First-principles data

formula & system & functional & remark & result \\
\hline
N vacancy near the interface of Si3N4 on polar Al0.25Ga0.75N surfaces & 5.9 Å into the Al0.25Ga0.75N from interface 2, the N face, (000-1), of Al0.25Ga0.75N against Si3N4, total charge +2, reaction: H in the N vacancy → the vacancy + H on a nearby anion & r²SCAN + harmonic transition-state theory & one path at one site in one model; only H's modes are counted; no tunnelling; not checked against measurements & k_H/k_D for the forward reaction at 125 °C 1.1; k_H/k_D for the forward reaction at 400 °C 1.3; factor by which the reverse reaction is faster with hydrogen than with deuterium at 125 °C 4.3; factor by which the reverse reaction is faster with hydrogen than with deuterium at 400 °C 2.5 \\
O vacancy near the interface of La-doped HfO2/SiO2 on Si(001) & 0.2 Å into the amorphous HfO2 from interface 2, the first interface of SiO2 with HfO2, total charge 0, reaction: the O vacancy + H2 → 2 H on its cations & r²SCAN + harmonic transition-state theory & one path at one site in one model; the bonds that change differ from those named; only H's modes are counted; no tunnelling; not checked against measurements & k_H/k_D for the forward reaction at 125 °C 3.5; k_H/k_D for the forward reaction at 400 °C 2.4; factor by which the reverse reaction is faster with hydrogen than with deuterium at 125 °C 3.1; factor by which the reverse reaction is faster with hydrogen than with deuterium at 400 °C 2.0 \\
host-network oxygen near the interface of a-In2O3 covered by a-HfO2 & 0.3 Å into the amorphous In2O3 from interface 2, total charge +1, reaction: O-H → H on another O, sought towards the channel's middle & r²SCAN + harmonic transition-state theory & one path at one site in one model; only H's modes are counted; no tunnelling; not checked against measurements & k_H/k_D for the forward reaction at 125 °C 3.7; k_H/k_D for the forward reaction at 400 °C 2.4; factor by which the reverse reaction is faster with hydrogen than with deuterium at 125 °C 3.4; factor by which the reverse reaction is faster with hydrogen than with deuterium at 400 °C 2.2 \\
an O vacancy near the interface of amorphous SiO2 on amorphous InGaZnO4 (model 2) & 3.2 Å into the amorphous InGaZnO4 from interface 1, total charge +2, reaction: H in the O vacancy + H on a nearby anion → the vacancy + H2 & r²SCAN + harmonic transition-state theory & one path at one site in one model; only H's modes are counted, with one too many at the saddle; no tunnelling; not checked against measurements & k_H/k_D for the forward reaction at 125 °C 1.8; k_H/k_D for the forward reaction at 400 °C 1.2 \\
Si dangling bond with two C back-bonds and one N back-bond near the nitridated SiO2/4H-SiC(11-20) interface & 0.6 Å into the 4H-SiC from interface 1, total charge 0, reaction: Si-F + H2O → Si-OH + HF & r²SCAN + harmonic transition-state theory & one path at one site in one model; an end point may not be fully relaxed; the reactants have a lower arrangement; only H's modes are counted, with one too many at the saddle; no tunnelling; not checked against measurements & k_H/k_D for the forward reaction at 125 °C 2.8; k_H/k_D for the forward reaction at 400 °C 1.7 \\
Ge DB backed by three Ge atoms near the Ge(001)/SiO2 interface & 0.7 Å into the Ge from interface 1, total charge 0, reaction: Ge• + H2 → Ge-H + H & r²SCAN + harmonic transition-state theory & one path at one site in one model; only H's modes are counted; no tunnelling; not checked against measurements & k_H/k_D for the forward reaction at 125 °C 4.5; k_H/k_D for the forward reaction at 400 °C 2.8 \\
three-Ga-backed N dangling-bond trap near the Al2O3-on-GaN(0001) interface & 1.1 Å into the GaN from interface 2, the N face, (000-1), of GaN against Al2O3, total charge +1, reaction: among the atoms of N-H + H on an anion, a step that breaks N-H and O-H and forms N-H, Al-O and O-H & r²SCAN + harmonic transition-state theory & one path at one site in one model; a more direct path may be much lower; the reactants have a lower arrangement; only H's modes are counted; no tunnelling; not checked against measurements & k_H/k_D for the forward reaction at 125 °C 4.4; k_H/k_D for the forward reaction at 400 °C 2.6 \\
regular network Zn-O bond near the interface of a-InGaZn4O7 with an a-Al2O3 overlayer & 0.1 Å into the amorphous InGaZn4O7 from interface 2, total charge 0, reaction: Zn-O + H2 → Zn-H + H-O & r²SCAN + harmonic transition-state theory & one path at one site in one model; only H's modes are counted; no tunnelling; not checked against measurements & k_H/k_D for the forward reaction at 125 °C 2.1; k_H/k_D for the forward reaction at 400 °C 1.9; factor by which the reverse reaction is faster with hydrogen than with deuterium at 125 °C 2.7; factor by which the reverse reaction is faster with hydrogen than with deuterium at 400 °C 2.1 \\
ordinary Si–Si bond in the vicinity of the interface of nitrided SiO2 with (001) silicon & 1.2 Å into the Si from interface 1, total charge 0, reaction: Si-Si + NH3 → Si-NH2 + H-Si & r²SCAN + harmonic transition-state theory & one path at one site in one model; only H's modes are counted; no tunnelling; not checked against measurements & k_H/k_D for the forward reaction at 125 °C 5.4; k_H/k_D for the forward reaction at 400 °C 2.8; factor by which the reverse reaction is faster with hydrogen than with deuterium at 125 °C 2.0; factor by which the reverse reaction is faster with hydrogen than with deuterium at 400 °C 1.6 \\
O vacancy near the amorphous HfO2/amorphous In3GaZn2O8 interface & 2.8 Å into the amorphous In3GaZn2O8 from interface 2, total charge +1, reaction: H in the O vacancy → the vacancy + H on a nearby anion & r²SCAN + harmonic transition-state theory & one path at one site in one model; the reactants have a lower arrangement; only H's modes are counted; no tunnelling; not checked against measurements & k_H/k_D for the forward reaction at 125 °C 1.8; k_H/k_D for the forward reaction at 400 °C 1.6 \\
Si4O5N2 on Si(001) & Si dangling bond (backed by three Si, a model of the Pb1 centre) near the interface, 1.0 Å into the Si from interface 2, total charge 0, reaction: Si-H → bare Si + H in a nearby bond & r²SCAN + harmonic transition-state theory & one path at one site in one model; only H's modes are counted; no tunnelling; the same calculation in HSE06 missed its lab check & k_H/k_D for the forward reaction at 125 °C 2.0; k_H/k_D for the forward reaction at 400 °C 1.7 \\
near-interface Si DB (back bonds to 2 Si + 1 Ge) in nitrided SiO2/strained Si0.75Ge0.25(110) (lattice-matched to Si) & 0.6 Å into the Si0.75Ge0.25 from interface 1, total charge 0, reaction: Si• + H2 → Si-H + H & r²SCAN + harmonic transition-state theory & one path at one site in one model; the released atom ends up bonded, not free; only H's modes are counted; no tunnelling; the same calculation in HSE06 missed its lab check & k_H/k_D for the forward reaction at 125 °C 4.9; k_H/k_D for the forward reaction at 400 °C 2.9; factor by which the reverse reaction is faster with hydrogen than with deuterium at 125 °C 3.3; factor by which the reverse reaction is faster with hydrogen than with deuterium at 400 °C 2.0 \\